With r²SCAN+rVV10, we obtain for the reaction Hf-O + HF → Hf-F + H-O of one molecule with one Hf-O bond in HfO2 with an amorphous structure (at one 1.92 Å bond picked for a low transition state and for a low product, with the attacked Hf bonded to 7 O, and the leaving O to 2 Hf at an angle of 113° to the bond, in the product) (remark: a learned potential made the glass; other bonds change too; the molecule falls apart with no barrier; the attacked bond doesn't fully break) a distance of the departing oxygen atom from the attacked hafnium atom of 2.06 angstrom, a separation between the Hf under attack and the incoming molecule's F of 2.24 angstrom, a d(F_molecule–H_transferred) of 2.02 angstrom and a separation between the departing oxygen and the hydrogen being transferred of 0.97 angstrom. With rev-vdW-DF2, we obtain for adsorbed CH3C(O)CHC(CH2)O on Rh(111) with preadsorbed Si at 15.9 atoms/nm² (surface cell area 1.57 nm²) a shortest interfacial O–Si bond, adsorbate O to surface Si of 1.68 angstrom, a shortest interfacial C–Si bond, adsorbate C to surface Si of 1.95 angstrom, a length of the longest C-C bond within the adsorbed species of 1.55 angstrom and a max. C-O bond length (adsorbate) of 1.45 angstrom. With r²SCAN+rVV10 on rescaled rev-vdW-DF2 geometries, we obtain for subsurface interstitial N under the Al/Sc-terminated Al3Sc(111) surface (the most weakly bound atom of an adsorbed layer of 4.6 N atoms/nm² (4 per cell), with the others left on the surface, most stable site 2.15 to 4.3 Å deep) (remark: the same calculation in rev-vdW-DF2 missed its lab check on pure metals) a relative energy (on-surface nitrogen taken as zero) of 0.62 eV. With DFT-r2SCAN, we obtain for H_{i}-O_{F} in CaF2 in Fm-3m, No. 225 (charge 0, C3v symmetry, local vibrational mode: the highest of 2, mainly a stretch of O-H) a deuterium isotopic shift Δν in the harmonic approximation (D substituted for the defect H) of -1016.4 cm⁻¹, a harmonic isotopic frequency ratio ω_H/ωD (D substituted for the H atom of the defect) of 1.373 and a harmonic ¹⁶O → ¹⁸O isotope shift for the defect O atom of -12.6 cm⁻¹. Calculations on La-doped rutile TiO2 with 1 La replacing Ti and 1 interstitial H per 16 formula units (minimum-energy configuration among those examined, no residual stress, sp. gr. P1, rutile parent-cell axes (a ≤ b)) with DFT-PBEsol (remark: not checked against measurements; the rutile cell is partly reconstructed; the rutile cell can't hold a distortion that may lower it; undoped rutile TiO2 comes out much too soft; includes local shifts around the defects) yield an average polar displacement of Ti along a of 0.009 angstrom, a polar displacement parallel to b averaged over titanium sites of 0.025 angstrom and an avg. Ti polar shift ∥ c of 0.047 angstrom. With r²SCAN+rVV10, we obtain for substitutional OH on the S site in freestanding single-layer 1T-HfS2 (remark: depends on the cell's size; such values missed their lab check) an acceptor level (0/-1) above Ev of 1.76 eV, an acceptor level (0/-1) below Ec of -0.13 eV and a vacuum-aligned ε(0/-1) of -4.95 eV. With DFT-r2SCAN, we obtain for tetragonal (P42/nmc) HfO2 doped with 18.8 at.% Ti (cation basis) (stress-free, Hf26Ti6O64 SQS supercell, one configuration) (remark: not checked against measurements; the tetragonal cell is distorted, and is tetragonal only on average) a shortest cell edge in the pseudocubic setting of 5.028 angstrom, an intermediate pseudocubic lattice parameter of 5.045 angstrom and a long-axis lattice parameter of the pseudocubic cell of 5.266 angstrom. With harmonic transition-state theory on optB88-vdW//rev-vdW-DF2, we obtain for the surface reaction CCCCC(ads) → CCCC(ads) + C(ads) on Ru/Si-terminated, CsCl-structured RuSi(110) (remark: the same calculation in rev-vdW-DF2 missed its lab check on barriers; the surface itself rearranges) a lg(k_rev/s⁻¹) at 300 °C, site-normalised, unit coverages of -0.6. Calculations on the reaction GeCl4 → GeCl3* + Cl* (opening one of the surface's Si-O bonds) on dehydrated a-SiO2 (1.4 free OH nm⁻², strained and exposed Si) (in-plane cell area 1.45 nm², pressure of the gas 10 Pa) with transition-state theory on r²SCAN+rVV10 (remark: this method missed its lab check on sticking probabilities; one patch of a glass that a learned potential made; the product can fall back, so it assumes a further step that takes 1 s; the slab has a lower form; with estimated vibrations) yield a log10 of the site-normalized net reaction rate in s⁻¹ at 150 °C, with competing channels neglected of -1.7, a log10 of the site-normalized net reaction rate in s⁻¹ at 250 °C, with competing channels neglected of -3.9, a log10 of the site-normalized net reaction rate in s⁻¹ at 350 °C, with competing channels neglected of -5.3 and a log10 of the site-normalized net reaction rate in s⁻¹ at 450 °C, with competing channels neglected of -6.3. With CCSD(T)//ωB97X-D3(BJ), we obtain for dissociative electron ionisation of isolated SiH2(OH2) (products: SiH2, H2O⁺, 2 e⁻) (remark: not checked against measurements) a thermochemical threshold Eth(0 K) of 13.07 eV. Calculations on P_{Zr} in HfZrO4 in P-1, No. 2 (alloy with an ordered atomic arrangement) with DD-RSH-CAM (remark: this method missed its lab check) yield a transition level (+1/-1) above Ev of 3.98 eV and a transition level (+1/-1) below Ec of 2.53 eV. Calculations on Ga2O3 in C2/m (β-gallia-type structure, axes b < c < a, β = 104°, in tension along [001], other stresses relaxed) with DFT-r2SCAN yield a deformation energy ΔE at 1% strain in tension of 0.7 meV/atom, a deformation energy ΔE at 2.5% strain in tension of 4.7 meV/atom, a deformation energy ΔE at 5% strain in tension of 18.3 meV/atom, a deformation energy ΔE at 6.2% strain in tension of 27.8 meV/atom, a deformation energy ΔE at 7.5% strain in tension of 38.8 meV/atom and a deformation energy ΔE at 7.8% strain in tension of 41.4 meV/atom. Calculations on (cyclopentadienyl)tris(dimethylamido)hafnium adsorbed on a full inhibitor layer of benzotriazole (bound by benzotriazole + NH2* → C6H4N3* + NH3; 3.4 per nm²) on amorphous Si3N4 with 4.3 NH2 and 4.3 NH per 100 Å² of surface (1.16 nm² supercell) with transition-state theory on ωB97M-V//r²SCAN+rVV10 (remark: not checked against measurements; one patch of a glass that a learned potential made; the slab has a lower form; with estimated vibrations) yield an Arrhenius parameter Ea of molecular desorption at 250 °C of 0.75 eV, a 150 °C rate constant for desorption as the intact molecule, as log10(k/s⁻¹) of 10.2, a 250 °C rate constant for desorption as the intact molecule, as log10(k/s⁻¹) of 11.9 and a 350 °C rate constant for desorption as the intact molecule, as log10(k/s⁻¹) of 13.0. Calculations on one Xe atom in H-free a-SiO_xC_y with 9 at.% C (cell composition Si42C10O64) (at the bottleneck of one simulation cell, within a ring of 12 Si, 1 C and 11 O, centered 2.75 Å from the nearest atom of the unperturbed glass, shortest contact Xe···O 2.95 Å) with rev-vdW-DF2 on r²SCAN+rVV10 geometries (remark: not checked against measurements; the glass is a bond-switching model; the top is approximate, as no saddle converged) yield an Ea for permeation (highest transition state on the easiest route through the glass vs. the free gas) of 0.44 eV and an energy barrier for diffusion along the easiest path through the glass (highest point minus lowest-energy site) of 0.82 eV. With binary-encounter-Bethe (BEB) theory on Hartree-Fock orbitals with an ωB97M-V threshold, we obtain for gaseous MoHF (name: fluorohydridomolybdenum) (remark: not checked against measurements; Hartree-Fock's electronic state may differ from DFT's) a kiz (Maxwellian, Te = 2 eV) of 2.5e-16 m³/s, a kiz (Maxwellian, Te = 3 eV) of 1.8e-15 m³/s, a kiz (Maxwellian, Te = 5 eV) of 1e-14 m³/s and a kiz (Maxwellian, Te = 10 eV) of 4.7e-14 m³/s. Calculations on gaseous TaCl4(NMe2) (name: tetrachloro(dimethylamido)tantalum) with ωB97M-V//ωB97X-D3(BJ) (remark: not checked against measurements) yield an IE_v of 9.75 eV, an adiabatic ionisation energy of 8.55 eV, a VEA of 1.84 eV, an adiabatic electron affinity (EA_a) of 2.13 eV and a vertical detachment energy of the anion of 2.51 eV. With HSE06 + Boltzmann transport with a constant mean free path, we obtain for hcp Zr (at the r2SCAN equilibrium geometry) (remark: the same calculation in r2SCAN missed its lab check) an apparent carrier concentration from the magnitude of the mean Hall coefficient at 295 K of 4.08 ×10²² cm⁻³ and a Hall mobility at 295 K divided by the mean free path in nm of 0.999 cm2/V·s. With ωB97X-D3(BJ), we obtain for gaseous Al(SH) (name: (sulfanyl)aluminium) a distance between the aluminum and sulfur atoms of 2.235 angstrom. Calculations on a Ga atom (bonded to 4 O; 3.57 Å from the defect) at an O vacancy (charge +2; the missing O was bonded to 2 In and 1 Ga; nearest metals Ga at 2.5 Å, In at 2.5 Å, In at 2.6 Å, Ga at 2.7 Å and In at 3.4 Å) in In-Ga-O in the amorphous phase (In:Ga at. ratio 1:1) with DFT-r2SCAN (remark: not checked against measurements; a learned potential made the glass; without the cell's charged background, about 0.2 eV higher per unit of positive charge; with the core hole its sign may differ) yield an initial-state Ga 1s binding energy relative to the average for gallium in the defect-free film of 0.44 eV and a defect-induced initial-state shift in the Ga 1s binding energy of the same atom of 0.19 eV. Calculations on an O atom (bonded to 1 H at 0.98 Å, 1 Al at 1.97 Å and 1 In at 2.06 Å; bonded to the added H; 2.0 Å into the amorphous In3GaZn2O8 from the interface) at an O vacancy with added H (charge +3; 2.2 Å into the amorphous In3GaZn2O8 from the interface) in a stack of amorphous In3GaZn2O8 with an amorphous Al2O3 overlayer with HSE06 ΔSCF (remark: atoms' shifts narrowly missed their lab check; one small model of the interface; includes a wider rearrangement of the stack; atoms move off their sites; the passivant doesn't stay bonded at the defect) yield an O 1s CLS vs. the same atom with the defect absent of 2.79 eV. Calculations on one Cr atom on free-standing monolayer 1T-SnS2 with one S vacancy in the upper face (where it lands from below) with r²SCAN+rVV10 (remark: this method missed its lab check) yield a signed height from the midplane of the layer, positive above of -2.03 angstrom. With B3LYP-D4/C-PCM, we obtain for the aqueous cleavage of the Si-O bond of SiF3-OSO2OH (a cluster model of SiO2 in sulfuric acid) by H3PO4 (with 3 extra explicit water molecules and 1 M etchant, via an associative route) (remark: this method missed its lab check) a Gibbs free energy at 25 °C of the upper point relative to the lower point (points taken from the ωB97M-V barrier) of 33.6 kJ mol⁻¹. Calculations on the gas-phase dissociative electron attachment e⁻ + Fe(CO)3(NMe3) → Fe(CO)2(NMe3)⁻ + CO with PBE0-D3(BJ)//ωB97X-D3(BJ) (remark: not checked against measurements; the double hybrid and the other functionals disagree; a ground state's spin is unsure) yield a thermochemical threshold Eth(0 K) of 1.40 eV. Calculations on a Ga atom (bonded to 4 O; 2.28 Å from the defect) at interstitial H (charge -1; as a hydroxyl; nearest metals Ga at 2.3 Å, Ga at 2.8 Å, In at 2.9 Å, Zn at 2.9 Å and In at 3.3 Å) in amorphous multicomponent oxide with In, Ga and Zn cations in a mole ratio of 2:2:1 with LAK on r²SCAN geometries (remark: such values missed their lab check; a learned potential made the glass; metals trap two of the electrons, and in HSE06 such forms are almost never as stable as charge +1; includes a lasting rearrangement of the glass) yield a ⁷¹Ga quadrupole coupling constant (C_Q) of -15.4 MHz. Calculations on the gas-phase dissociative electron attachment e⁻ + P(OEt) → P + OEt⁻ with ωB97M-V//ωB97X-D3(BJ) (remark: not checked against measurements) yield a thermochemical threshold Eth(0 K) of 1.76 eV. With HSE06 on r²SCAN geometries, we obtain for a Zn atom (bonded to 4 O; 3.02 Å from the defect) at an O vacancy (charge 0; the missing O was bonded to 1 In and 3 Zn; nearest metals Zn at 1.4 Å, Zn at 1.8 Å, Zn at 1.9 Å, In at 2.3 Å and Zn at 3.0 Å) in In-Zn-O in the amorphous phase (In:Zn at. ratio 1:1) (remark: such values missed their lab check; a learned potential made the glass) a ⁶⁷Zn quadrupole coupling constant (C_Q) of 23.1 MHz. With DFT-HSE06, we obtain for interstitial O in non-crystalline InGaZnO4 (site with a peroxide configuration at q = 0, one O bonded to two Ga (1.95, 2.16 Å), the other to Zn (1.99 Å) and Ga (2.03 Å), EF at the CBM, referenced to ½O2) (remark: a learned potential made the glass; not checked against measurements, and a related check on crystals missed; a single hole may be bound too weakly; one site in one model; includes a lasting rearrangement of the glass) a formation energy in charge state -1 of 0.65 eV. With HSE06 (partly with r²SCAN force constants) + T-matrix and Boltzmann transport, we obtain for Be on Si's site in diamond cubic Si in Fd-3m (charge -2, no free-carrier scattering, 1e20 defects/cm³) (remark: the same calculation in r2SCAN missed its lab check on dopants that give free carriers) a mean phonon scattering rate at 1 THz due solely to defect-induced IFC changes of 0.018 ns⁻¹, a mean phonon scattering rate at 1.5 THz due solely to defect-induced IFC changes of 0.095 ns⁻¹, a mean phonon scattering rate at 2 THz due solely to defect-induced IFC changes of 0.32 ns⁻¹, a mean phonon scattering rate at 3 THz due solely to defect-induced IFC changes of 2.8 ns⁻¹, a mean phonon scattering rate at 4 THz due solely to defect-induced IFC changes of 22 ns⁻¹ and a mean phonon scattering rate at 6 THz due solely to defect-induced IFC changes of 27 ns⁻¹. With PBEsol on r²SCAN+rVV10 geometries, we obtain for the 180° polarization domain wall on the (010) plane of orthorhombic Hf0.964Y0.018Nb0.018O2 (space group No. 29, Pca2_1) (Pbca-type wall with reversal of the tetragonal pattern, polar layer facing polar layer, one random supercell of 168 sites) (remark: not checked against measurements) a γDW of -24 mJ/m². With scalar-relativistic MP2, we obtain for an isolated pair of neutral Cl and Cd atoms (lowest electronic state found, head-on collision, by centre-of-mass energy) (remark: not checked against measurements) an apsis of the collision at 1000 eV of 0.573 angstrom and an apsis of the collision at 3000 eV of 0.3887 angstrom. Calculations on the gas-phase reaction Si(CH3)3(N(CH3)2) + cyclo[OSiH2OSiH2OSiH2OSiH2] → Si(CH3)3(OSiH2OSiH2OSiH2OSiH2N(CH3)2) (second reactant: a molecular model of a siloxane ring of four Si; surface modeled: silica) with ωB97X-D3(BJ) yield an entropy of reaction at 298 K and 1 bar of -178.5 J/(mol K) and a ZPE contribution to the enthalpy of reaction of 4.7 kJ mol⁻¹. Calculations on an isolated neutral Si–Ga atom pair (most stable electronic state found) with scalar-relativistic r²SCAN yield a HOMO energy at 1.1 Å of -6.45 eV, a HOMO energy at 1.2 Å of -6.19 eV, a HOMO energy at 1.3 Å of -5.94 eV, a HOMO energy at 1.4 Å of -5.69 eV, a HOMO energy at 1.5 Å of -5.47 eV and a HOMO energy at 1.6 Å of -5.27 eV.